amorphous SiO2 with 1.4 free OH per nm², etch step (*O)3Si(OH) + HCl(g) → (*O)2SiCl(OH) + *OH (HCl breaking the Si-O back bond), at the Si that starts bonded to O at 1.62, O at 1.63, O at 1.65 and O at 1.66 Å, whose 1.66 Å bond breaks, 1.45 nm² cell by r2SCAN+rVV10 (remark: not checked against measurements; one patch of a glass that a learned potential made; one site of one small amorphous model; the surface is metastable, as it has a lower form) → energy of adsorption before reaction (negative = favourable) -0.39 eV, E(product) − E(separated reactants) -1.45 eV
Ge(110) surface with each topmost Ge atom bonded to one H atom, etch step (*Ge)(*GeH)2Ge• + C2F6(g) → (*Ge)(*GeH)2GeF + CF3(CF2)(g) (the dangling bond taking F from C2F6), simulation cell of 1.36 nm² by HSE06-D3(BJ)//r2SCAN+rVV10 (remark: not checked against measurements) → energy of adsorption before reaction (negative = favourable) -0.17 eV, ΔE (separated reactants → separated products) 0.52 eV, reaction energy from separated reactants to adsorbed products 0.31 eV, E_des of the gaseous product 0.21 eV